DFT results

| Formula | Case | Theory | Remark | Nuclear quadrupole coupling constant C_Q of ¹⁷O [MHz] |
|---|---|---|---|---|
| low-density amorphous structure of InGaZnO4 at 4.75 grams per cubic centimetre | O atom (bonded to 4 Zn; 3.63 Å from the defect) at an O vacancy holding one H (charge +1; as H on metal; the missing O was bonded to 1 In and 2 Ga; nearest metals In at 2.0 Å, Ga at 2.7 Å, Ga at 2.9 Å, Zn at 3.2 Å and Zn at 3.3 Å) | LAK on r2SCAN geometries | such values missed their lab check; a learned potential made the glass; includes a lasting rearrangement of the glass | 2.27 |